Simulation summary

PBEsol+DMFT gives Co4Mn3 (R-3m, rhombohedral) a largest paramagnetic-state d-shell local moment at long times of 0.752 μ_B, a maximum short-time (τ = 0) d-shell moment of 2.175 μ_B and a quasiparticle mass renormalisation of 1.707.

PBEsol+DMFT gives HfCrNi6 (Pmm2, orthorhombic) a largest paramagnetic-state d-shell local moment at long times of 1.919 μ_B, a maximum short-time (τ = 0) d-shell moment of 2.760 μ_B and a quasiparticle mass renormalisation of 2.318.

PBEsol+DMFT gives NbCr3C4 (Pm-3m, cubic) ((001) in-plane biaxial strain of -3%, no out-of-plane cell relaxation) a largest paramagnetic-state d-shell local moment at long times of 0.629 μ_B, a maximum short-time (τ = 0) d-shell moment of 1.982 μ_B and a quasiparticle mass renormalisation of 1.609.

PBEsol+DMFT gives Ti5Co3 (P4/mmm, tetragonal) a largest paramagnetic-state d-shell local moment at long times of 0.374 μ_B, a maximum short-time (τ = 0) d-shell moment of 1.650 μ_B and a quasiparticle mass renormalisation of 1.476.

PBEsol+DMFT gives V2MoS6 (P-6m2) a largest paramagnetic-state d-shell local moment at long times of 0.474 μ_B, a maximum short-time (τ = 0) d-shell moment of 1.797 μ_B and a quasiparticle mass renormalisation of 1.488.

PBEsol+DMFT gives K2FeRuO6 (R3m) (-1.5% uniaxial strain along [0001], other dimensions held) a largest paramagnetic-state d-shell local moment at long times of 1.656 μ_B and a maximum short-time (τ = 0) d-shell moment of 2.269 μ_B.

PBEsol+DMFT gives Sr3MoSe6 (C2/m, monoclinic) a largest paramagnetic-state d-shell local moment at long times of 1.517 μ_B and a maximum short-time (τ = 0) d-shell moment of 2.227 μ_B.

PBEsol+DMFT gives Co3Al2 (P4/mmm, tetragonal) a largest paramagnetic-state d-shell local moment at long times of 1.500 μ_B, a maximum short-time (τ = 0) d-shell moment of 1.833 μ_B and a quasiparticle mass renormalisation of 2.766.

PBEsol+DMFT predicts that TaNbCN (P-1, triclinic) has a largest paramagnetic-state d-shell local moment at long times of 0.034 μ_B, a maximum short-time (τ = 0) d-shell moment of 1.633 μ_B and a quasiparticle mass renormalisation of 1.040.

PBEsol+DMFT predicts that AgMn2GaSe4 (I-42m, tetragonal) (lattice fixed to that of AgZn2GaSe4) has a largest paramagnetic-state d-shell local moment at long times of 4.775 μ_B and a maximum short-time (τ = 0) d-shell moment of 4.799 μ_B.

PBEsol+DMFT predicts that MnCoAl (I4mm) (on the lattice of MnCoGa) has a largest paramagnetic-state d-shell local moment at long times of 2.820 μ_B and a maximum short-time (τ = 0) d-shell moment of 3.152 μ_B.

PBEsol+DMFT gives HfCrN (P4/nmm, tetragonal) (ε_[001] = -1%, uniaxial) a largest paramagnetic-state d-shell local moment at long times of 0.361 μ_B, a maximum short-time (τ = 0) d-shell moment of 2.014 μ_B and a quasiparticle mass renormalisation of 1.393.